Computed values

1. Rb2IBrF2 (Cmcm): hybrid DFT (HSE06) I–neighbour distance averaged over the 2 closest atoms 2.479 Å